According to r2SCAN, Sc2Pd3Cu (P-3m1) has an avg. Bader vol. (Sc) of 10.2 Å^3, an avg. Bader vol. (Pd) of 20.9 Å^3 and an avg. Bader vol. (Cu) of 13.7 Å^3.

According to r2SCAN, Co6ZnAs4 (P-6m2) has a Drude plasma frequency of 2.74 eV, a Fermi-surface rms average of vF of 3.05 ×10⁵ m/s, a bulk resistivity × electron mean free path of 22.3 ×10⁻¹⁶ Ω m², a minimum plasma frequency of 2.52 eV, a maximum Drude plasma frequency of 3.13 eV and a best-axis ρλ of 16.3 ×10⁻¹⁶ Ω m².

According to r2SCAN, CdAlBO4 (I-4) has an electron DOS effective mass of 0.45 m₀, a NC (300 K) of 7.5e+18 per cm³, a ΔE to next CB of 4.87 eV, a hole effective mass mp* of 3.9 m₀, a hole DOS mass mdh of 11 m₀ and a VB effective density of states at 300 K of 9.7e+20 per cm³.

At the r2SCAN+rVV10 level, C18H12CuN6S4 (P-1) shows a ΔHf of 0.11 eV per atom.